DFT results

Q: What does SOGGA give for the (111) surface of YbPt3 [Pm-3m] (9.3 Å film)?
A: The density of states N(E) averaged over approximately E_F ± 0.2 eV is 1.026 states/eV per atom.

Q: What does HISS give for the Cu2SnS3(010) surface [Fdd2] (17.1 Å thin film)?
A: The calculated smallest direct gap is 1.221 eV.

Q: What does PBEsol give for the (110) surface of CoPt4Pd [P4/mmm] (5.8 Å film)?
A: The work function Φ is 5.5 eV.

Task: estimate the PBEsol+DMFT result for Sb replacing Ge (SbGe) in wurtzite-derived MnGeN2 (1 in every 8 substituted).
Answer: max. long-lived d moment (PM state) 4.745 Bohr magnetons and largest instantaneous d-shell magnetic moment 4.772 Bohr magnetons

Task: estimate the r²SCAN result for Ca3Mg4 [I4/mmm].
Answer: E_form 0.0 eV per atom

Task: estimate the HISS result for As replacing O (AsO) in delafossite CuAlO2 [R-3m] (1 in every 14 substituted) (remark: doubtful: the run may have ended in a false, metastable or unconverged electronic or spin state).
Answer: calculated largest spacing between adjacent energy levels near the Fermi level 2.009 eV, calculated E_LUMO − E_HOMO 0.000 eV and largest atomic spin magnetic moment 0.260 Bohr magnetons

Q: What does Stillinger-Weber (force field) give for Zn5CdS2SeTe3 [Cm]?
A: The mean atomic volume is 25 Å3/atom.

Task: estimate the vdW-DF-cx result for Nb2Co3Ag [Ama2].
Answer: density of states N(E) averaged over approximately E_F ± 0.4 eV 1.260 states/eV per atom

Task: estimate the LDA result for a neutral Pb vacancy in Rb2CdPb [Cmcm] (32-atom cell) (remark: doubtful).
Answer: net μ_spin per cell 0.198 Bohr magnetons and largest atomic spin magnetic moment 0.025 Bohr magnetons

Task: estimate the PBEsol result for InGa3Al2N6 [C2].
Answer: harmonic average of the effective mass of holes over crystal directions 0.459 mₑ, G_H 97.42 GPa, isotropic Young's modulus in the Voigt–Reuss–Hill (VRH) scheme 247.9 GPa, Poisson's ratio from the Hill-averaged bulk and shear moduli 0.272 and estimated Vickers hardness (empirical correlation) 14.71 GPa

Task: estimate the r2SCAN+rVV10 result for 1T-PdSe2 [P-3m1].
Answer: density of states N(E) averaged over approximately E_F ± 0.4 eV 0.371 states/eV per atom

Q: What does TASK give for a free-standing 2D crystal of Th2S2SeH2 [R-3m] (layer count 2) (remark: doubtful)?
A: The harmonic average of the effective mass of holes over crystal directions is 1.054 mₑ.

Q: What does r2SCAN+D3(BJ)-ATM give for Ge replacing Si (GeSi) in Nb3Si2 [P4/mbm] (1 in every 12 substituted)?
A: The density of states N(E) averaged over approximately E_F ± 0.4 eV is 0.537 states/eV per atom.

Q: What does rVV10 give for the neutral Se self-interstitial (Se_i) in Mo2Re2S7Se [Pm] (24-site supercell) (remark: doubtful: the cells may differ in a second way, such as a distortion that only some of them made, so their differences needn't come from the stated change)?
A: The density of states N(E) averaged over approximately E_F ± 0.4 eV is 0.385 states/eV per atom.

Task: estimate the PBEsol+DMFT result for the FeAs4(001) surface [C2/m] (9.3 Å thin film).
Answer: calculated energy band gap 0.0 eV

Task: estimate the HSE06 result for the neutral Sc vacancy (VSc) in YScCu [I4mm] (27-site supercell).
Answer: density of states N(E) averaged over approximately E_F ± 0.4 eV 0.710 states/eV per atom

Q: What does r2SCAN+rVV10 give for the σ-Ni2P2O7(010) surface (4.9 Å thin film) (remark: not the ground state)?
A: The ionization energy is 7.1 eV.

Q: What does LDA give for the neutral Nb vacancy (Vac_Nb) (site 2 of 2) in TaNb2VN4 [P3m1] (32-atom supercell, elemental reference states) (remark: doubtful: it includes the strain energy of another functional's geometry)?
A: The energy of formation is 4.3 eV.

Task: estimate the MS-B86bl result for a neutral Ba vacancy in BaAg2GaGe [P4/nmm] (30-atom cell).
Answer: density of states N(E) averaged over approximately E_F ± 0.4 eV 0.536 states/eV per atom

Q: What does TM give for Pb substituting for Al (next to 3 C) in Al6C3N2 [R-3m] (1 in 18) (remark: doubtful: the moment doesn't fit the electron count, so bands are partly filled on this k-mesh)?
A: The net μ_spin per cell is 0.625 Bohr magnetons and the largest atomic spin magnetic moment is 0.009 Bohr magnetons.

Q: What does PBEsol give for LaZnRhGe2 [I-4m2]?
A: The mean atomic volume is 18 Å3/atom.

Q: What does HSE06 give for Ti replacing In (TiIn) in delafossite AgInO2 (1 in every 7 substituted)?
A: The substitution energy is -3.4 eV.

Q: What does SCAN+rVV10 give for the neutral Ag vacancy (VAg) in CoAg3C6N6 [P-31m] (32-atom supercell, elemental reference states) (remark: doubtful: it includes the strain energy of another functional's geometry)?
A: The energy of formation is 2.2 eV.

Task: estimate the HSE06 result for ZrTi2Fe3 [P4/mmm].
Answer: density of states N(E) averaged over approximately E_F ± 0.4 eV 0.167 states/eV per atom

Task: estimate the HSE06 result for Cd replacing Y (CdY) in Y2Sc5InN8 [C2/m] (1 in every 6 substituted).
Answer: calculated largest spacing between adjacent energy levels near the Fermi level 1.655 eV and calculated E_LUMO − E_HOMO 0.000 eV

Q: What does PBEsol give for Ag substituting for Ni (site 1 of 4) in FeNi7 [P-6m2] (3.57% Ag)?
A: The unit-cell parameter a is 2.469 Å, the lattice constant c is 16.19 Å, the mean dopant-site bond length (CN = 12) is 2.516 Å and the atomic volume change ΔΩ/Ω_0 is 1.960 %.

Q: What does r²SCAN give for Co4B3 [C2/c]?
A: The density of states N(E) averaged over approximately E_F ± 0.4 eV is 0.638 states/eV per atom, the degree of spin polarisation around E_F is -43.39 % and the largest atomic spin magnetic moment is 1.128 Bohr magnetons.

Q: What does vdW-DF3-opt1 give for the (11-20) surface of BaPd2Ge [P63/mmc] (8.8 Å film)?
A: The work function Φ is 3.4 eV.

Task: estimate the PBEsol result for the ZrTiGe(001) surface [I4/mmm] (7.4 Å thin film).
Answer: density of states N(E) averaged over approximately E_F ± 0.2 eV 1.228 states/eV per atom

Q: What does r²SCAN give for a neutral In-on-Ga antisite (InGa) in a sheet of InGaTe2 (36-site supercell)?
A: The calculated largest spacing between adjacent energy levels near the Fermi level is 1.765 eV and the calculated E_LUMO − E_HOMO is 1.765 eV.

Task: estimate the Stillinger-Weber (force field) result for HgZnSe2 [I-42d] (remark: without LO-TO splitting).
Answer: ω_max(Γ) 313 cm⁻¹

Task: estimate the mBEEF result for the VB3(001) surface [C2/m] (11.0 Å thin film) (remark: doubtful: it includes the strain energy of another functional's geometry).
Answer: E_surf 3.6 J/m²